First-principles data

r2SCAN+rVV10 run on lone indium adatom on suspended monolayer 1H-WSe₂ with a tungsten monovacancy, where it lands from above finished: Bader charge of In = 0.63 e, Hirshfeld moment of In = 0.01 μB, net spin moment = 1 μB, shortest In-Se distance = 2.86 Å
r2SCAN run on bixbyite In₂O₃ (Ia3̄), Na replacing In, charge -2, on the In site with 6 O at 2.18 Å, atom: In with 6 O at 2.12 to 2.28 Å, 3.3 Å from the defect finished: Bader charge of In (ground state) = 1.93 e, change in the Bader charge of In (from the perfect crystal) = -0.01 e
r2SCAN run on added In atom in organosilicate glass (SiCOH), methyl-to-silicon ratio 2:3, charge +1, mean over cells (remark: the glass is a bond-switching model) finished: Bader charge of In (at the transition state of migration) = 0.88 e, net spin moment (at the transition state of migration) = 0 μB, distance from In to its nearest atom (at the transition state of migration) = 2.46 Å, strain energy of the glass (at the transition state of migration) = 0.57 eV
r2SCAN on r2SCAN+rVV10 geometries run on pristine InP (110) facet, surface In atom (bonded to 3 P, and to N of the adsorbate; 0.1 Å below the adsorbate-free surface's top heavy atom) beside the adsorbed product of the step SiMe3(NMe2) → SiMe3* + NMe2*, coverage 0.68 per nm² (remark: the product may have lower forms) finished: Bader charge of In (ground state) = 1.12 e, Bader charge of In (with the core hole, counting its charge) = 1.31 e
r2SCAN on r2SCAN+rVV10 geometries run on bare (0001) β-Si₃N₄, In atom (bonded to 3 N of the surface) of reacted InMe3 (split into In (on N) and 3 × CH3 (on Si)), coverage 0.67 per nm² (remark: the surface is metastable, as it has a lower form; other products may be lower) finished: Bader charge of In (ground state) = 1.56 e, Bader charge of In (with the core hole, counting its charge) = 1.89 e, adsorbate's gain of Bader electrons with the core hole (which overstates the charge transfer) = 0.57
r2SCAN run on single In impurity atom in a bond-switched amorphous SiO₂ network at ordinary density, charge +1, mean over cells (remark: the glass is a bond-switching model) finished: Bader charge of In (at the transition state of migration) = 0.90 e, net spin moment (at the transition state of migration) = 0 μB, distance from In to its nearest atom (at the transition state of migration) = 2.54 Å, strain energy of the glass (at the transition state of migration) = 0.54 eV
r2SCAN on r2SCAN+rVV10 geometries run on clean NiSi(010) surface (indexed in Pnma with b as the shortest axis), In atom (bonded to 2 C, and to 2 Ni of the surface) of intact adsorbed InMe3, coverage 0.89 per nm² (remark: the thin slab distorts; the surface is metastable, as it has a lower form; partly dissociated, with a bond stretched by over 18%; at best metastable, as a reacted form is lower) finished: Bader charge of In (ground state) = 1.06 e, Bader charge of In (with the core hole, counting its charge) = 1.22 e, adsorbate's gain of Bader electrons with the core hole (which overstates the charge transfer) = 0.74
r2SCAN+rVV10 run on single In atom on free-standing graphene with an O-doped divacancy (4 rim C atoms replaced by O), where it lands finished: Bader charge of In = 0.86 e, shortest In-O distance = 2.55 Å
r2SCAN run on monoclinic InGaZnO₄ (P2/m), defect pair of interstitial F and Sn replacing Ga, Ga and Zn ordered in rows, charge 0 finished: Bader charge of In (one atom 3.9 Å from the defect's centre) = 1.94 e, Bader charge of Ga (one atom 4.1 Å from the defect's centre) = 1.92 e, Bader charge of O (mean over 2 atoms 4.4 Å from the defect's centre) = -1.31 e, Bader charge of O (one atom 5.5 Å from the defect's centre) = -1.31 e
r2SCAN+rVV10 run on In/InSe monolayer with one upper-face Se monovacancy (one In atom, no substrate), where it lands from above finished: Bader charge of In = 0.55 e, Hirshfeld moment of In = 0.06 μB, net spin moment = 1 μB, shortest In-Se distance = 2.98 Å, shortest In-In distance = 3.37 Å
r2SCAN run on interstitial In in amorphous SiOCN containing 11% H, charge +1, mean over cells' lowest sites (remark: the glass is a bond-switching model) finished: Bader charge of In = 0.91 e, net spin moment = 0 μB
r2SCAN on r2SCAN+rVV10 geometries run on Ir(111)-(2×2) with 0.25 ML of O in fcc sites, In atom (bonded to 3 C, and to 3 Ir of the surface) of intact adsorbed InMe3, coverage 0.98 per nm² (remark: at best metastable, as a reacted form is lower) finished: Bader charge of In (ground state) = 1.14 e, Bader charge of In (with the core hole, counting its charge) = 1.43 e, adsorbate's gain of Bader electrons with the core hole (which overstates the charge transfer) = 0.58
r2SCAN+rVV10 run on one indium atom on free-standing monolayer 1H-MoTe₂ with oxygen in place of one tellurium of the upper face, where it lands from above finished: Bader charge of In = 0.72 e, Hirshfeld moment of In = 0.01 μB, net spin moment = 1 μB, shortest In-O distance = 2.24 Å
r2SCAN run on Ru (Fm-3m), In on Ru's site at the coherent twin boundary on (111) finished: Bader charge of In (on the site nearest the fault plane) = 0.57 e, distance from In to its nearest atom (on the site nearest the fault plane) = 2.721 Å, Bader charge of In (far from the fault) = 0.55 e, distance from In to its nearest atom (far from the fault) = 2.767 Å, relaxation volume (far from the fault) = 6.5 Å³
r2SCAN run on cubic Al₃Sc (Pm3̄m), In replacing Sc finished: Bader charge of In = -0.43 e, magnetic moment of In = 0.0 μB, relaxation volume = 8.6 Å³, shortest In-Al distance = 2.90 Å
r2SCAN (VASP) run on cubic Si (Fd3̄m), substitutional In on the Si site at the (111) extrinsic stacking fault, charge 0, with its carrier, as in a heavily doped crystal finished: Bader charge of In (on the site nearest the fault plane) = 0.3 e, shortest In-Si distance (on the site nearest the fault plane) = 2.504 Å, displacement of In off its site (on the site nearest the fault plane) = 0.01 Å, Bader charge of In (far from the fault) = 0.2 e, shortest In-Si distance (far from the fault) = 2.513 Å, displacement of In off its site (far from the fault) = 0.01 Å
r2SCAN on r2SCAN+rVV10 geometries run on gaseous tris(acetylacetonato)indium (In(acac)3), In atom (bonded to 6 O), isolated molecule finished: Bader charge of In (ground state) = 2.06 e, Bader charge of In (with the core hole, counting its charge) = 2.54 e
r2SCAN+rVV10 run on one In atom on free-standing single-layer h-BN from which one hexagonal ring of six atoms is removed, where it lands finished: Bader charge of In = 0.85 e, Hirshfeld moment of In = 0.13 μB, net spin moment = 1 μB, shortest In-N distance = 2.16 Å, shortest In-B distance = 2.48 Å
rev-vdW-DF2 run on In adatom on a free-standing 1H-TaS₂ monolayer containing a single top-layer S vacancy, where it lands from below finished: Bader charge of In = 0.70 e, Hirshfeld moment of In = 0.00 μB, net spin moment = 0 μB, shortest In-S distance = 2.87 Å, shortest In-Ta distance = 3.62 Å
r2SCAN run on cubic W (Im3̄m), In replacing W at the peak of the γ-surface path for a 1/2[11̄1] displacement on (110) finished: Bader charge of In (on the site nearest the fault plane) = 0.04 e, distance from In to its nearest atom (on the site nearest the fault plane) = 2.795 Å, Bader charge of In (far from the fault) = 0.10 e, distance from In to its nearest atom (far from the fault) = 2.809 Å, relaxation volume (far from the fault) = 3.4 Å³
r2SCAN (VASP) run on cubic Al (Fm3̄m), In_Al at the (111) intrinsic stacking fault finished: Bader charge of In (on the site nearest the fault plane) = -0.7 e, shortest In-Al distance (on the site nearest the fault plane) = 2.885 Å, displacement of In off its site (on the site nearest the fault plane) = 0.01 Å, Bader charge of In (far from the fault) = -0.8 e, shortest In-Al distance (far from the fault) = 2.884 Å, displacement of In off its site (far from the fault) = 0.00 Å
r2SCAN+rVV10 run on single In atom on free-standing ML 1T-ZrS₂ with a top-bottom S vacancy pair at the shortest possible separation, where it lands finished: Bader charge of In = 0.38 e, shortest In-S distance = 2.93 Å, shortest In-Zr distance = 3.40 Å
r2SCAN on r2SCAN+rVV10 geometries run on uncovered (110) face of molybdenum, In atom (bonded to 3 C, and to 3 Mo of the surface) of intact adsorbed InMe3, coverage 0.89 per nm² (remark: partly dissociated, with a bond stretched by over 18%; at best metastable, as a reacted form is lower) finished: Bader charge of In (ground state) = 0.74 e, Bader charge of In (with the core hole, counting its charge) = 0.88 e, adsorbate's gain of Bader electrons with the core hole (which overstates the charge transfer) = 0.82